{"compound": "a-Al2O3 on a-InGaZnO4", "system": "added Cu atom (bonded to 4 O at 1.91 to 2.02 Å; 2.1 Å into the amorphous InGaZnO4 from the interface) at Cu on Ga's site with added H (charge 0; spin moment 1 μB; 1.5 Å into the amorphous InGaZnO4 from the interface) in a stack", "method": "HSE06", "remark": "one small model of the interface; includes a wider rearrangement of the stack", "IAO atomic charge of copper in the electronic ground state [e]": 1.30}